DFT results

WC (P-6m2, No. 187), WC-type structure, in shear on (11-20) along [0001], other stresses relaxed by DFT (r2SCAN) => true shear stress (at 1.4% shear strain) 4.44 GPa, true shear stress (at 3.5% shear strain) 11.0 GPa, true shear stress (at 7% shear strain) 21.3 GPa, true shear stress (at 10.5% shear strain) 30.2 GPa, true shear stress (at 14% shear strain) 37.1 GPa, true shear stress (at 17.5% shear strain) 40.8 GPa